Q: What does optB88-vdW//rev-vdW-DF2 give for the decomposition of adsorbed cyclo[CH₂CH₂CH₂CHCH₂CH₂CHCH] to adsorbed 1,5-cyclooctadiene and adsorbed H on Ir(100) (cod: 1,5-cyclooctadiene) (remark: not checked against measurements)?
A: The reaction energy for separately adsorbed reactants and products is -0.48 eV.

Task: estimate the rev-vdW-DF2 result for the step cyclo[CH(SiI₂)CHCHCHCH]* → (C5H5)* + SiI₂* on Mo/Si-terminated tetragonal MoSi₂(110) (remark: not checked against measurements).
Answer: reaction energy for separately adsorbed reactants and products 0.30 eV